We ran PBEsol on r2SCAN geometries on the model's 2 Ta atoms bonded to four N and one O in the electrode in a stack of monoclinic HfO2(001) between TaN(001) electrodes (remark: atoms' shifts narrowly missed their lab check; one small model of the interface; the stack has a lower, rebuilt form) and found that its initial-state ⟨ΔEB⟩ of Ta 4f referenced to the mean line inside the electrode is 0.03 eV, its lowest Ta 4f binding energy shift in the initial-state approximation, relative to the average binding energy in the electrode interior is -0.24 eV and its max. initial-state Ta 4f BE shift vs. the mean BE inside the electrode is 0.31 eV.